compound	method	CBO (Al0.625Ga0.375Sb − InAs) [eV]	VBO (InAs − Al0.625Ga0.375Sb) [eV]	calculated energy gap of InAs [eV]	calculated energy gap of Al0.625Ga0.375Sb [eV]
InAs/AlGaSb (Al fraction 0.625) heterojunction, strained to In0.9375Ga0.0625As (110)	HSE06+SOC	1.284	-0.420	0.318	1.183